At the DFT (r2SCAN) level, platinum zinc boride (Pt3ZnB) (R-3m, no. 166) shows a formation enthalpy of -0.4 eV atom⁻¹.

At the hybrid DFT (HSE06) level, Sr3Sc2Ge3O12 (Ia-3d) shows a formation enthalpy of -2.8 eV atom⁻¹.

At the DFT (r2SCAN) level, intermetallic La3RuIn (P63/mmc, no. 194) shows a formation enthalpy of -0.5 eV atom⁻¹.

According to DFT (r2SCAN), Zr6N (P-31m) has a formation enthalpy of -0.6 eV atom⁻¹.

At the vdW-DF-cx level, SbTeSe3 (P-1, no. 2) shows a formation enthalpy of -0.1 eV atom⁻¹.

At the hybrid DFT (HSE06) level, thallium lanthanum fluoride (TlLaF4) (Pnma, no. 62) shows a formation enthalpy of -3.5 eV atom⁻¹.

According to DFT (r2SCAN), intermetallic Sr4Pd3Hg (Pmm2, no. 25) has a formation enthalpy of -0.6 eV atom⁻¹.

According to HSE06+D3, mercury zinc selenide (Hg4ZnSe5) (R3m, no. 160) has a formation enthalpy of -0.4 eV atom⁻¹.

At the DFT (r2SCAN) level, calcium molybdenum oxide (Ca3MoO6) (R-3, no. 148) shows a formation enthalpy of -3.0 eV atom⁻¹.

At the DFT (r2SCAN) level, Li2PbGeS4 (I-42m, no. 121) shows a formation enthalpy of -1.0 eV atom⁻¹.

According to DFT (r2SCAN), Ti3Sn2O10 (Cmm2) has a formation enthalpy of -2.7 eV atom⁻¹.

At the DFT (r2SCAN) level, scandium nickel borocarbide (I4/mmm, no. 139) shows a formation enthalpy of -0.5 eV atom⁻¹.